formula, space group, case, theory, remark, result
BiY3O4Cl4, -, 2D form, HSE06@PBE, doubtful, electron affinity χ 2.22 eV
CsCl-type NiBe (110) surface, -, film 11.0 angstroms in thickness, WC, doubtful: it includes the strain energy of another functional's geometry, E_surf 2.55 J/m²
Zn4AuY, P6/mmm, "silver atom occupying a gold lattice site, Ag doping level: 16.7%", GGA-PBE, -, D(E) averaged from about 0.4 eV below to about 0.4 eV above EF 0.411 states/eV per atom
Cd5S4Se, Cm, -, r2SCAN+rVV10, -, calculated max. energy gap near EF 1.120 eV; calculated occupied-unoccupied gap 1.120 eV
AlSb, -, "(110)-oriented slab, approx. thickness 9 Å, N instead of the outermost Sb", r2SCAN meta-GGA, -, mean nearest-neighbor separation 2.153 Å; vertical height h between the lowest and highest atoms 4.717 Å; distance from a substituent to the closest unsubstituted atom of the slab 1.834 Å
chalcopyrite ZnGeP2, I-42d, "(110) surface, 3.9 Å film", r2SCAN+D3(BJ), doubtful: it includes the strain energy of another functional's geometry, E_surf 0.84 J/m²
Ga2AlTiO6, R3, -, RPBE, -, highest spin magnetic moment among all atomic sites 0.849 μ_B
Cu3Ni2 (001) surface, C2/m, film 8.0 angstroms in thickness, r2SCAN meta-GGA, doubtful: it includes the strain energy of another functional's geometry, E_surf 2.52 J/m²
rock-salt TiN, Fm-3m, "(001) surface, 12.6 Å film", GGA-PBEsol, -, D(E) averaged from about 0.2 eV below to about 0.2 eV above EF 0.352 states/eV per atom
Ga3AsSb2, P3m1, "Se substituting for Sb (site 2 of 2), 1 in 8", r2SCAN meta-GGA, doubtful: it includes the strain energy of another functional's geometry, substitutional energy -0.02 eV
Ni4ZrCe, F-43m, "vanadium atom occupying a zirconium lattice site, 1 of 4 replaced", GGA-PBEsol, -, D(E) averaged from about 0.4 eV below to about 0.4 eV above EF 1.335 states/eV per atom; spin polarization P close to the Fermi level 10.29 %; net μ_spin per cell 4.266 μ_B; highest spin magnetic moment among all atomic sites 2.221 μ_B
Zn5SeTe4 (100) surface, I-4, film 4.7 angstroms in thickness, HSE06@PBE, -, electron affinity χ 3.32 eV